Calculated properties

compound & symmetry & functional & remark & hole conductivity effective mass (directional harmonic mean) [m0] \\
\hline
K4AgCl5 & #166 & HSE06 & doubtful & 2.361 \\